First-principles data

Ag2Ca3Si (P4/mmm, No. 123), in the Ca3Ag2Ga lattice by PBEsol => ρλ figure of merit for c-axis transport 25.44 10⁻¹⁶ Ω m²
AuGa3Sr (I4mm, No. 107) by r²SCAN => ρλ figure of merit for c-axis transport 17.44 10⁻¹⁶ Ω m²
Ni2P2Y (P-3m1, No. 164) by PBEsol => ρλ figure of merit for c-axis transport 12.50 10⁻¹⁶ Ω m²
RhAu2Zn3 (P4/mmm) by PBEsol => ρλ figure of merit for c-axis transport 12.54 10⁻¹⁶ Ω m²